First-principles data

- Ru₂NbTi (Fm-3m), (1 1 0)-oriented surface, 8.7 Å thick film: DFT (LDA) (remark: doubtful: it includes the strain energy of another functional's geometry) specific surface energy 2.5 J/m2
- AlScN₂ (P3m1), (11-20)-oriented surface, 6.7 Å thick film: DFT-HSE06 conduction band minimum below the vacuum level 1.8 eV
- Sc2YInO6 (R3), neutral Sc interstitial, 40-atom cell: DFT-r2SCAN net μ_spin per cell 1 μB, maximum atom-resolved spin moment 0.146 μB
- LiO₄I (I4₁/a), 2D sheet, 2 layers thick: r2SCAN+D4 average electron effective mass 0.87 m_0
- ZrHfSi₂O₈ (Cm), vanadium replacing Si (site 2 of 2), 25% V doping: LDA+U net μ_spin per cell 1 μB, maximum atom-resolved spin moment 0.974 μB
- LaB₂O₄Cl (P-1): DFT-PBE (remark: doubtful: it includes the strain energy of another functional's geometry) heat of formation -2.7 eV per atom
- SnSi₂O₆ (C2), Bi replacing Sn, 1/4 substitution: HSE06@PBE theoretical largest energy gap near the Fermi level 2.460 eV, theoretical ε(lowest unoccupied) − ε(highest occupied) 1.468 eV, net μ_spin per cell 1 μB, maximum atom-resolved spin moment 0.140 μB
- ScAlO₃ (scandium aluminate) (R3c), (11-20)-oriented surface, 7.6 Å thick film: DFT-PBE conduction band minimum below the vacuum level 3.0 eV
- zinc-blende magnesium oxide, neutral interstitial O, 32-atom supercell, O-rich conditions: SevenNet-0 (machine-learned potential) ΔE_f 1.6 eV
- ScInAl2O6 (R3): DFT-PBE V/N 10 Å³ per atom
- Zr2Ta3 (R-3m), (0001) surface, 4.9 Å film: RPBE WF 3.0 eV
- pseudobrookite-type magnesium dititanate, (0 0 1)-oriented surface, 15.2 Å thick film: DFT-PBE ionization potential 6.1 eV
- rock-salt hafnium carbide, (0 0 1)-oriented surface, 9.3 Å thick film: WC average DOS within approximately ±0.2 eV of the Fermi level 0.156 states/eV per atom
- In6Ga6As2PSb9 (P1): PET-MAD-S 1.6+D3(BJ) (machine-learned potential) V/N 29 Å³ per atom
- Al₃AuLa (I4mm), Pt replacing Au, 1/5 substitution: DFT-r2SCAN average DOS within approximately ±0.4 eV of the Fermi level 0.296 states/eV per atom
- Al₂Zn (P-3m1), (10-10)-oriented surface, 7.3 Å thick film: r2SCAN+D4 (remark: doubtful: it includes the strain energy of another functional's geometry) specific surface energy 1.1 J/m2
- WTa₂CN₂ (Amm2), (0 1 0)-oriented surface, 13.2 Å thick film: DFT-PBEsol average DOS within approximately ±0.2 eV of the Fermi level 0.334 states/eV per atom
- Sn₂CuCo (P-3m1), (11-20)-oriented surface, 8.0 Å thick film: DFT (LDA) average DOS within approximately ±0.2 eV of the Fermi level 0.779 states/eV per atom
- Nb₄S₃Se₄Te (Cm): DFT (LDA) average DOS within approximately ±0.4 eV of the Fermi level 0.726 states/eV per atom
- TiPt2Te2Se4, sheet: DFT-PBEsol (remark: doubtful) ionization potential 4.6 eV
- Ru₃Ta (Pm-3m), (1 1 1)-oriented surface, 8.9 Å thick film: DFT-PBEsol average DOS within approximately ±0.2 eV of the Fermi level 1.036 states/eV per atom
- NbPS (Immm), (0 0 1)-oriented surface, 5.9 Å thick film: DFT-PBEsol WF 5.0 eV
- ZnSnP₂ (zinc tin phosphide) (P-4m2): HSEsol theoretical largest energy gap near the Fermi level 1.122 eV, theoretical ε(lowest unoccupied) − ε(highest occupied) 1.122 eV [measured: ZnSnP2 (I-42d): band gap 1.45 eV (298 K)]
- SrCeO₃ (strontium cerate) (P3m1), (11-20)-oriented surface, 3.8 Å thick film: DFT-PBEsol theoretical E_g 2.0 eV